DFT-PBEsol gives Co₅Cu (P-6m2, hexagonal) a magnetic moment of 1.33 μB per atom. WC predicts that NiAs-type chromium antimonide (P6₃/mmc, hexagonal) (uniaxially strained by +2% along [11-20]) has a magnetic moment of 1.40 μB per atom. DFT-PBEsol gives Co₂PtPd (Pmmm, orthorhombic) a magnetic moment of 1.10 μB per atom. DFT (LDA) gives CrVS₄ (P-6m2, hexagonal) (shear strain of +4.5% between the [11-20] and [0001] directions) a magnetic moment of 0.00 μB per atom. DFT-PBEsol predicts that Cu3Au-type PtNi₃ (lattice parameters set to PtCu₃ values) has a magnetic moment of 0.62 μB per atom. Experimentally, unstrained PtNi3 (Cu3Au type, Pm-3m) has a saturation moment per atom of 0.415 μB (0 K, ordered state). DFT (LDA) predicts that Ta₃Ti₃C₄ (P3m1, trigonal) has a magnetic moment of 0.00 μB per atom. PBE+U gives LuVB₂O₆ (R-3, rhombohedral) a magnetic moment of 0.20 μB per atom. PBE+U gives NaCrSi₃O₈ (Pc, monoclinic) a magnetic moment of 0.23 μB per atom. AM05 gives L12 Fe3Pd (Pm-3m) (at 3 GPa) a magnetic moment of 2.09 μB per atom. DFT-PBE predicts that GdHf₂Ge₂ (I4/mmm, tetragonal) has a magnetic moment of 1.42 μB per atom. DFT-PBEsol gives MnMoN₂ (P-6m2, hexagonal) (+2% biaxial (11-20) strain at constant perpendicular cell length) a magnetic moment of 0.00 μB per atom. DFT-PBEsol gives VTe2 (Pa-3) a magnetic moment of 0.99 μB per atom. DFT-r2SCAN gives MnZnO₃ (R32, rhombohedral) (-1.5% (0001) biaxial strain) a magnetic moment of 0.00 μB per atom. DFT-r2SCAN gives Na₂VF₆ (P-31m, trigonal) a magnetic moment of 0.11 μB per atom. DFT-PBE gives Rb₇VPAs₃ (Pmn2₁, orthorhombic) a magnetic moment of 0.00 μB per atom. DFT-PBE predicts that CaCu5-type lanthanum pentanickel (P6/mmm, hexagonal) (+1.6% (0001) biaxial strain) has a magnetic moment of 0.21 μB per atom.